HSE06-D3(BJ)//r2SCAN+rVV10 gives the reaction Al* + F* + Hhfac(g) → Al(hfac)* + HF(g) at a top Al atom (originally bonded to 3 F and 3 O) on α-Al₂O₃(0001) slab with a fluorinated surface holding 10.2 F per nm² (on a reconstructed surface, cell area 1.37 nm²) (remark: not checked against measurements; the starting site has a lower form; the surface has many rebuilt forms, and lower ones may exist) a ΔE_rxn for the ligand-uptake step of -1.07 eV.
HSE06-D3(BJ)//r2SCAN+rVV10 predicts that the reaction Hf(NMe2)* + F* + Ga(NMe2)3(g) → Hf(NMe2)2* + GaF(NMe2)2(g) at a top Hf atom (originally bonded to 5 F and 1 O) on amorphous HfO₂ film surface carrying 6.7 fluorine atoms per nm² (surface unit cell of 1.19 nm²) (remark: not checked against measurements; one patch of a glass that a learned potential made; the surface is metastable, as it has a lower form) has a ΔE_rxn for the ligand-uptake step of -0.11 eV.
HSE06-D3(BJ)//r2SCAN+rVV10 predicts that the reaction Al(NMe2)* + F* + HNMe2(g) → Al(NMe2)2* + HF(g) at the added Al atom (originally bonded to 5 F) on α-AlF₃(011̄2) with an added AlF₃ monomer (surface unit cell of 1.92 nm²) (remark: not checked against measurements) has a ΔE_rxn for the ligand-uptake step of 0.78 eV.
ωB97M-V//r2SCAN+rVV10 gives the reaction Zr(NMe2)* + F* + Ga(NMe2)3(g) → Zr(NMe2)2* + GaF(NMe2)2(g) at a top Zr atom (originally bonded to already come out onto the surface, 6.4 Å from its site, and has 6 F) on fluorinated (1̄11)-oriented slab of monoclinic ZrO₂ with 18.0 × 10¹⁴ fluorine atoms per cm² (on a reconstructed surface, cell area 1.33 nm²) (remark: not checked against measurements; includes a rearrangement of the surface; the surface has many rebuilt forms, and lower ones may exist; the surface is metastable, as it has a lower form) a ΔE_rxn for the ligand-uptake step of 0.26 eV.
HSE06-D3(BJ)//r2SCAN+rVV10 gives the reaction HfI2* + F* + HI(g) → HfI3* + HF(g) at a top Hf atom (originally bonded to 6 F) on amorphous HfF4 (1.39 nm² cell) (remark: not checked against measurements; a state may be metastable; one site of one small amorphous model) a ΔE_rxn for the ligand-uptake step of 0.42 eV.